- Ga₂SiTe (I-42d): r2SCAN+rVV10 density 4.80 g/cm³, energy above competing phases 28 meV/atom, cohesive energy 3.52 eV/atom
- Cu2GaTe3 (Cc): r2SCAN+rVV10 density 6.16 g/cm³, energy above competing phases -3 meV/atom, cohesive energy 3.37 eV/atom, states at Fermi level 0.40 per eV per atom
- Mg₂AlCr₃S₈ (R-3m): r2SCAN meta-GGA density 3.07 g/cm³, energy above competing phases 1 meV/atom, cohesive energy 4.22 eV/atom
- Sr₂Zn₃As₂O₂ (I4/mmm): r2SCAN meta-GGA density 5.81 g/cm³, energy above competing phases -4 meV/atom, cohesive energy 3.65 eV/atom
- Ti₂ON (P4/mmm): r2SCAN meta-GGA density 5.45 g/cm³, cohesive energy 6.49 eV/atom, states at Fermi level 0.52 per eV per atom
- ScMo (P4/nmm): DFT (PBEsol) density 6.19 g/cm³, energy above competing phases -2 meV/atom, states at Fermi level 0.74 per eV per atom
- ordered Rb₀.₂₅K₀.₇₅Li₃SiO₄ (I4/m): DFT (PBEsol) density 2.76 g/cm³
- Y₄N₃ (R-3m): DFT (PBEsol) density 5.59 g/cm³, energy above competing phases 1 meV/atom, states at Fermi level 0.20 per eV per atom
- Zr₃GeO₈ (I-42m): r2SCAN meta-GGA density 5.97 g/cm³, cohesive energy 6.91 eV/atom
- MgGeAs2 (I-42d): DFT (PBEsol) density 4.16 g/cm³, energy above competing phases 35 meV/atom
- NiCu2Zn (P4/mmm): r2SCAN meta-GGA density 9.06 g/cm³, energy above competing phases 6 meV/atom, cohesive energy 3.60 eV/atom, states at Fermi level 0.25 per eV per atom
- NiHf₂N₂ (I4/mmm): r2SCAN meta-GGA density 12.62 g/cm³, energy above competing phases -25 meV/atom, cohesive energy 6.95 eV/atom, states at Fermi level 0.33 per eV per atom
- MnNi₆As (P4/mmm): r2SCAN meta-GGA density 8.92 g/cm³, energy above competing phases 32 meV/atom, cohesive energy 4.42 eV/atom, states at Fermi level 0.55 per eV per atom
- Ge₃₂NSe₃₁ (Pm-3m): r2SCAN meta-GGA density 5.70 g/cm³, energy above competing phases 143 meV/atom, cohesive energy 3.33 eV/atom, states at Fermi level 0.12 per eV per atom
- Hf₃AuC₂ (P6₃/mmc): r2SCAN meta-GGA density 13.87 g/cm³, energy above competing phases 16 meV/atom, cohesive energy 7.20 eV/atom, states at Fermi level 0.60 per eV per atom
- Li₅Ir₃ (Fmmm): r2SCAN meta-GGA density 9.40 g/cm³, energy above competing phases 140 meV/atom, cohesive energy 3.81 eV/atom, states at Fermi level 0.34 per eV per atom